Simulation summary

Within SCAN+rVV10, a sheet of HfZrS2Se2 (C2/m) (3 layers) is found to have an ionization energy of 6.21 eV.
Within HSEsol, the (010) surface of Ga3NP2 (Imm2) (5.5 Å thick film) is found to have an ionization energy of 6.08 eV.
Within DFT (r2SCAN), the (010) surface of ordered Mg0.5Cd0.5Se0.5Te0.5 (Cc) (8.8 Å thick film) is found to have an ionization energy of 6.07 eV.
The (010) surface of zinc hafnium oxide Zn2HfO4 (Pbam) (4.8 Å thick film) was studied in TASK, where its ionization energy equals 5.83 eV.
A sheet of AgCoCl3 was studied in vdW-DF2, where its ionization energy equals 6.63 eV.
The (10-10) surface of RbTlI2 (R-3m) (7.2 Å film) was studied in DFT (r2SCAN), where its ionization energy equals 4.66 eV.
Within r2SCAN+rVV10, the (010) surface of Tl2HgSe2 (Pbam) (17.1 Å film) is found to have an ionization energy of 5.28 eV.
Within hybrid DFT (HSE06), the (10-10) surface of BaZrNb2O8 (P-3m1) (5.1 Å film) is found to have an ionization energy of 7.15 eV.
The (001) surface of beryllium thallium bromide BeTlBr3 (C2/m) (5.4 Å thick film) was studied in GAM, where its ionization energy equals 6.46 eV.
The (11-20) surface of ordered Cs0.5Na0.5CdSb (P-3m1) (4.8 Å thick film) was studied in r2SCAN+D3(BJ)-ATM, where its ionization energy equals 3.70 eV.
Within DFT (PBEsol), the (11-20) surface of zinc hafnium nitride ZnHfN2 (P3m1) (8.1 Å thick film) is found to have an ionization energy of 4.47 eV.
Within AM05, a 2D sheet of cadmium(II) iodide is found to have an ionization energy of 6.20 eV.
The (100) surface of avogadrite (KBF4) (Pnma) (8.6 Å film) was studied in r2SCAN+rVV10, where its ionization energy equals 8.62 eV.
The (11-20) surface of ordered Ga0.8Al0.2P0.6As0.4 (R3m) (3.9 Å thick film) was studied in TM, where its ionization energy equals 5.58 eV.
Within DFT (PBEsol), the (100) surface of CaMgSi2P4 (I-4) (15.8 Å film) is found to have an ionization energy of 5.33 eV.
Experimentally, SnS (Pnma) has an ionisation energy of 4.71 eV (single crystal, 300 K, XPS). Within DFT (PBEsol), the (110) surface of SnS (I4/m) (11.8 Å film) is found to have an ionization energy of 5.33 eV.